Computed values

Task: estimate the optB88-vdW//rev-vdW-DF2 result for the dissociation of adsorbed Ru(CH2CHCHCH2) into adsorbed Ru(CH2CHCHCH) and H on O-precovered Ru(0001) (11.8 O atoms per nm²) (1.02 nm² cell) (remark: the same calculation in rev-vdW-DF2 missed its lab check on clean surfaces' barriers; the barrier may be too high, as the path starts above the reactants' lowest state; it binds differently on the clean surface).
Answer: energy of the transition state less that on the clean surface, both relative to the gas 1.70 eV